KPbVO₅ (No. 15) by DFT (r2SCAN) => atomic volume 15.2 Å^3/atom
La₂CuPtO₆ (No. 12) by r2SCAN+U => electron occupation of the 5d subshell per platinum atom 7.6, occupied Pt 5d band centre relative to the VBM -3.60 eV, electron occupation of the 2p subshell per oxygen atom 4.9, occupied O 2p band centre relative to the VBM -2.97 eV
C8H2Cl2N2O2 (Pnma) by r2SCAN + spin-orbit coupling => magnitude of the valence-band spin splitting 0.00 meV, valence-band spin-splitting coefficient α 0.00 eV Å, conduction-electron spin splitting 0.00 meV, spin-splitting coefficient α for conduction electrons 0.00 eV Å
CsK₂TlBr₆ (No. 146) by r2SCAN+rVV10 => energy above the hull (EAH) 67 meV atom⁻¹, cohesive energy Ec 2.79 eV per atom, D_calc 3.76 g/cm3, DFT+SOC formation energy -1.399 eV per atom